Computed values

GGA-PBEsol run on RhCo3N (Pm-3m), neutral cobalt on the rhodium site, 40-atom cell, chemical potentials of the pure elements finished: energy of formation = -0.07 eV